When an unsupported (001) film with a thickness of 1.18 nm, made of niobium arsenide (NbAs) in I41md (8 atomic layers, unlike faces with the top one Nb-terminated, with 8.3 N atoms/nm² adsorbed in an ordered layer on the top face, 300 K, current along the more conductive in-plane <100> axis) is calculated with r2SCAN (remark: not checked against measurements; for the clean film: magnetic here, unlike the bulk, perhaps spuriously), the ballistic conductance normalized to the clean-film value in the same crystallographic direction is 1.43.
When an unsupported (001) film with a thickness of 0.84 nm, made of nickel monosilicide (NiSi) in Pnma (12 atomic layers, both faces Si-terminated and cut 0.59 Å above the next Ni layer, with 5.9 O atoms/nm² adsorbed in an ordered layer on the top face, 300 K, current along [100]) is calculated with PBEsol on rescaled r2SCAN geometries (remark: not checked against measurements; for the clean film: a slightly lower magnetic state may exist), the ballistic conductance normalized to the clean-film value in the same crystallographic direction is 0.886.
When an unsupported (100) film with a thickness of 0.63 nm, made of molybdenum (Mo) in Im-3m (4 atomic layers, with 10.1 H atoms/nm² adsorbed in an ordered layer on the top face, 300 K, current along [011]) is calculated with PBEsol on rescaled r2SCAN geometries (remark: not checked against measurements; for the clean film: functionals differ widely on its moments), the ballistic conductance normalized to the clean-film value in the same crystallographic direction is 0.852.
When a free-standing 0.62 nm thick (111) film of NiSi2 in Fm-3m (6 atomic layers, both faces Si-terminated and cut 0.78 Å above the next Ni layer, with 8 H atoms/nm² adsorbed in an ordered layer on the top face, 300 K, current along [1-21]) is calculated with r2SCAN (remark: not checked against measurements; magnetic here, unlike the bulk, perhaps spuriously; for the clean film: a slightly lower magnetic state may exist), the ballistic conductance normalized to the clean-film value in the same crystallographic direction is 0.864.